Computed values

Calculations on Hf on La's site next to Hf on La's site in hexagonal La2O3 (P-3m1) (charge -1, spin 1/2, about C1 symmetry, nucleus: La with 7 O at 2.35 to 3.13 Å, 3.65 Å from the atom with the most spin) with PBEsol on HSE06 geometries (remark: this charge is never the stable one; the cell is far too small for this state; the isotropic part lacks core polarization) yield a ¹³⁹La Fermi contact hyperfine coupling of 59.5 MHz and a b(¹³⁹La) (A∥ = a_iso + 2b) of 7.83 MHz.